Computed values

Q: What does DFT-PBEsol give for Sc3Y2AlN6 in C2/m (on the lattice of Sc3In2AlN6)?
A: The density of states within about 0.4 eV of the Fermi level is 0.034 states/eV per atom.